We ran r2SCAN on Sc$_3$ZrIr$_4$BiSb$_3$ (P-43m) and found that its volume is 21.4 A^3/atom.
When trigonal chromium niobium sulfide (CrNb$_{2}$S$_{4}$) (#164) is calculated with r2SCAN+rVV10, the density is 5.08 g/cm^3, the decomposition energy ΔE$_{d}$ (compound minus competing phases) is 98 meV per atom, the atomization energy per atom is 5.41 eV atom⁻¹ and the Fermi-level density of states is 0.25 per eV per atom.
We ran r2SCAN on the (001) surface of tetragonal Ti$_{7}$Mn$_{8}$Sn$_{5}$ intermetallic (#83) and found that its specific surface energy is 1.40 J/m^2.
When monoclinic cobalt molybdenum telluride (CoMo$_{6}$Te$_{6}$) (#12) (double counting: fixed, bands: r2scan, kelvin: 600) is calculated with r2SCAN+DMFT at 600 K with a fixed double counting, the DMFT magnetic-ion character of the band-edge states (lesser of the two edge values, 0 if there is no gap or a broad band defines it) is 0.00 %.
When rhombohedral strontium chromium osmium oxide (Sr$_{2}$CrOsO$_{6}$) (#148) (element: Cr) is calculated with r2SCAN+U (U by linear response), the energy gap at the r²SCAN+U level with its own on-site U and no intersite V is 2.20 eV.
We ran r2SCAN on rhombohedral Fe$_{4}$Pd$_{3}$Pt$_{9}$ intermetallic (#160) and found that its density is 16.36 g/cm^3, its decomposition energy ΔE$_{d}$ (compound minus competing phases) is 5 meV per atom, its atomization energy per atom is 5.40 eV atom⁻¹ and its Fermi-level density of states is 0.70 per eV per atom.
When monoclinic calcium magnesium oxide (Ca$_{4}$MgO$_{5}$) (#12) is calculated with r2SCAN+U, the volume is 12.9 A^3/atom.
We ran r2SCAN on monoclinic ruthenium iridium oxide (RuIrO$_{3}$) (#6) and found that its total magnetic moment per atom is 0.05 μB per atom.